Calculated properties

Compound & System & Method & Remark & Initial-state Zn 1s core-level binding energy shift relative to the Zn average in the defect-free film [eV] & Defect-induced initial-state shift in the Zn 1s binding energy of the same atom [eV] \\
\hline
non-crystalline In–Ga–Zn oxide with [In]:[Ga]:[Zn] = 1:1:2 & Zn atom (bonded to 4 O; to 5 O without the defect; 2.33 Å from the defect) at an O vacancy (charge +2; the missing O was bonded to 1 Ga and 3 Zn; nearest metals Zn at 2.1 Å, Zn at 2.3 Å, Ga at 2.9 Å, Zn at 2.9 Å and Zn at 3.4 Å) & r²SCAN & not checked against measurements; a learned potential made the glass; without the cell's charged background, about 0.2 eV higher per unit of positive charge; with the core hole its sign may differ & 0.48 & 0.08 \\
amorphous ternary oxide containing gallium and zinc in a mole ratio of 1 to 2 & Zn atom (bonded to 5 O; 3.97 Å from the defect) at an O vacancy (charge 0; the missing O was bonded to 3 Ga; nearest metals Ga at 1.4 Å, Ga at 1.7 Å, Ga at 2.4 Å, Zn at 3.4 Å and Zn at 3.7 Å) & r²SCAN & not checked against measurements; a learned potential made the glass; includes a lasting rearrangement of the glass; with the core hole its sign may differ & 0.10 & 0.04 \\
amorphous ternary oxide containing gallium and zinc in a mole ratio of 2 to 1 & Zn atom (with a share of the trapped electrons; neighbours O at 2.01, 2.01 and 2.23 Å; nearest metal Ga at 2.49 Å; 1.6 Å from the defect) at an O vacancy (charge 0; the missing O was bonded to 2 Ga and 1 Zn; nearest metals Zn at 1.6 Å, Ga at 1.7 Å, Ga at 2.4 Å, Ga at 3.1 Å and Ga at 3.2 Å) & r²SCAN & not checked against measurements; a learned potential made the glass; with the core hole its sign may differ & 0.88 & 0.58 \\
amorphous ternary oxide containing indium and zinc in a mole ratio of 1 to 1 & Zn atom (bonded to 4 O; 3.11 Å from the defect) at an O vacancy holding one H (charge -1; as H on metal; the missing O was bonded to 1 In and 2 Zn; nearest metals Zn at 1.7 Å, In at 1.9 Å, Zn at 2.0 Å, Zn at 3.1 Å and Zn at 3.4 Å) & r²SCAN & not checked against measurements; a learned potential made the glass; it may ionize in a larger cell; metals trap two of the electrons, and in HSE06 such forms are almost never as stable as charge +1; without the cell's charged background, about 0.2 eV higher per unit of positive charge; with the core hole its sign may differ & 0.02 & -0.03 \\
amorphous ternary oxide containing indium and zinc in a mole ratio of 1 to 3 & Zn atom (bonded to 4 O; 2.13 Å from the defect) at an O vacancy with one H 2.5 Å away (charge -1; as H on metal; the missing O was bonded to 1 In and 3 Zn; the metals nearest to the vacant site are Zn at 1.5 Å, Zn at 1.7 Å, In at 2.1 Å, Zn at 2.1 Å and Zn at 3.1 Å) & r²SCAN & not checked against measurements; a learned potential made the glass; it may ionize in a larger cell; metals trap two of the electrons, and in HSE06 such forms are almost never as stable as charge +1; without the cell's charged background, about 0.2 eV higher per unit of positive charge; with the core hole its sign may differ & 0.43 & 0.81 \\
amorphous ternary oxide containing gallium and zinc in a mole ratio of 1 to 5 & Zn atom (with a share of the trapped electrons; neighbours O at 1.95, 1.99 and 2.04 Å; nearest metal Zn at 2.41 Å; 1.83 Å from the defect) at an O vacancy holding one H (charge -1; as H on metal; the missing O was bonded to 4 Zn; nearest metals Zn at 1.6 Å, Zn at 1.8 Å, Zn at 1.8 Å, Zn at 2.5 Å and Zn at 3.4 Å) & r²SCAN & not checked against measurements; a learned potential made the glass; metals trap two of the electrons, and in HSE06 such forms are almost never as stable as charge +1; without the cell's charged background, about 0.2 eV higher per unit of positive charge; with the core hole its sign may differ & 0.53 & 0.70 \\
amorphous ternary oxide containing indium and zinc in a mole ratio of 1 to 5 & Zn atom (bonded to 4 O; 3.32 Å from the defect) at an O vacancy (charge 0; the missing O was bonded to 1 In and 3 Zn; nearest metals Zn at 1.6 Å, Zn at 2.1 Å, Zn at 2.3 Å, In at 2.6 Å and Zn at 3.3 Å) & r²SCAN & not checked against measurements; a learned potential made the glass; with the core hole its sign may differ & 0.16 & 0.01 \\
amorphous ternary oxide containing indium and zinc in a mole ratio of 1 to 2 & Zn atom (neighbours O at 1.94, 1.95 and 1.97 Å; H at 1.69 Å; nearest metal Zn at 2.88 Å; 1.69 Å from the defect) at an O vacancy holding one H (charge +1; as H on metal; the missing O was bonded to 2 In and 2 Zn; nearest metals Zn at 2.0 Å, In at 2.1 Å, Zn at 2.1 Å, In at 2.5 Å and Zn at 2.9 Å) & r²SCAN & not checked against measurements; a learned potential made the glass; without the cell's charged background, about 0.2 eV higher per unit of positive charge; with the core hole its sign may differ & 0.63 & 0.62 \\